DFT results

r2SCAN molecular dynamics predicts that one impact of a neutral 5 eV Cl atom on monolayer graphene in vacuum (incident along the normal, aimed at a point 0.1 Å from the highest C atom, on a line that passes 0.10 Å from C at the top and 1.36 Å from C at the top, slab at 0 K, depths below the host's highest atom, negative above it) (remark: one trajectory, not a mean) has a depth of the projectile (at 1.3 fs) of -3.43 Å, a depth of the projectile (at 12.2 fs) of -2.79 Å, a depth of the projectile (at 23.1 fs) of -2.18 Å, a depth of the projectile (at 36.7 fs) of -1.56 Å, a depth of the projectile (at 38.6 fs) of -1.52 Å and a depth of the projectile (at 78.2 fs) of -2.06 Å.
r2SCAN molecular dynamics predicts that one impact of a neutral 25 eV Ar atom on Si(100)-(2×1), with one OH and one H on each dimer, and every OH on the same side of the row, after 3.4 exchanges per nm² of OH for Cl (incidence along the surface normal, impact parameter 1.39 Å with respect to Cl at height 1.9 Å and 1.74 Å with respect to Si at depth 0.1 Å, surface temperature 0 K, depth counted downward from the top host atom) (remark: one trajectory, not a mean) has a depth of the projectile (at 40.7 fs) of -1.62 Å, a depth of the projectile (at 89.3 fs) of 0.94 Å, a depth of the projectile (at 242.2 fs) of 0.92 Å, a depth of the projectile (at 384.9 fs) of -0.89 Å and a depth of the projectile (at 521.5 fs) of -3.81 Å.
r2SCAN molecular dynamics predicts that one impact of a neutral 25 eV Cl atom on β-Si3N4(0001), bare and reconstructed (along the normal, targeting a point 0.1 Å from the highest Si, on a line 0.10 Å from Si 0.6 Å below the top and 1.66 Å from N at the top, slab at 0 K, depths under the host's highest atom (negative = above)) (remark: one trajectory, not a mean) has a depth of the projectile (at 63.7 fs) of -1.07 Å, a depth of the projectile (at 96.8 fs) of -1.28 Å, a depth of the projectile (at 173 fs) of -1.38 Å, a depth of the projectile (at 200.7 fs) of -1.59 Å, a depth of the projectile (at 225.7 fs) of -1.69 Å and a depth of the projectile (at 295.9 fs) of -1.78 Å.
r2SCAN molecular dynamics predicts that one impact of a neutral 35 eV Ar atom on reconstructed F-terminated a-SiO2 surface (incident along the normal, aimed at a point 0.1 Å from the highest atom, which is F, on a line that passes 0.10 Å from F 0.8 Å above the top and 1.02 Å from Si 0.4 Å below the top, slab at 0 K, depths below the host's highest atom, negative above it) (remark: the slab is thin for this impact; one trajectory, not a mean; a learned potential made the glass) has a depth of the projectile (at 1 fs) of -4.06 Å, a depth of the projectile (at 6 fs) of -3.41 Å, a depth of the projectile (at 11 fs) of -2.77 Å, a depth of the projectile (at 16.6 fs) of -2.13 Å, a depth of the projectile (at 18 fs) of -2.01 Å and a depth of the projectile (at 30.6 fs) of -1.49 Å.
r2SCAN molecular dynamics gives one impact of a neutral 15 eV Ar atom on initially bare Cu(111), after adding 9.1 Cl per nm² (incident along the normal, aimed at a point 0.1 Å from the highest atom, which is Cl, on a line that passes 0.11 Å from Cl 1.6 Å above the top and 1.10 Å from Cu 0.4 Å below the top, slab at 0 K, depths below the host's highest atom, negative above it) (remark: one trajectory, not a mean) a depth of the projectile (at 92 fs) of -3.64 Å and a depth of the projectile (at 118.8 fs) of -4.23 Å.
r2SCAN molecular dynamics gives one impact of a neutral 25 eV Ar atom on aminated monoclinic HfO2(001), with 3.8 bridging NH2 and 3.8 bridging OH per nm² (incident along the normal, aimed at a point 0.1 Å from the highest Hf atom, on a line that passes 1.90 Å from H 1.2 Å above the top and 1.82 Å from N 0.4 Å above the top, slab at 0 K, depths below the host's highest atom, negative above it) (remark: one trajectory, not a mean) a depth of the projectile (at 1.2 fs) of -3.56 Å, a depth of the projectile (at 7.1 fs) of -2.91 Å, a depth of the projectile (at 13 fs) of -2.27 Å, a depth of the projectile (at 19 fs) of -1.63 Å, a depth of the projectile (at 25.1 fs) of -1.02 Å and a depth of the projectile (at 32 fs) of -0.61 Å.
r2SCAN molecular dynamics gives one impact of a neutral 25 eV Ar atom on bare anatase TiO2(101) (incident along the normal, aimed at a point 0.1 Å from the highest Ti atom, on a line that passes 1.58 Å from O at the top and 0.10 Å from Ti 0.9 Å below the top, slab at 0 K, depths below the host's highest atom, negative above it) (remark: one trajectory, not a mean) a depth of the projectile (at 45.8 fs) of -0.71 Å, a depth of the projectile (at 62.7 fs) of -1.21 Å, a depth of the projectile (at 79.3 fs) of -1.73 Å, a depth of the projectile (at 96 fs) of -2.25 Å and a depth of the projectile (at 114.4 fs) of -2.82 Å.
r2SCAN molecular dynamics gives one impact of a neutral 50 eV Ar atom on clean W(110) surface (incident axis tilted 55° from the surface normal, two top-layer W atoms 1.28 and 1.59 Å off axis, slab T = 0 K, depth from the top host atom (+ below, − above)) (remark: one trajectory, not a mean) a depth of the projectile (at 0.8 fs) of -4.23 Å, a depth of the projectile (at 5 fs) of -3.86 Å, a depth of the projectile (at 9.2 fs) of -3.49 Å, a depth of the projectile (at 13.4 fs) of -3.11 Å, a depth of the projectile (at 17.6 fs) of -2.74 Å and a depth of the projectile (at 21.8 fs) of -2.37 Å.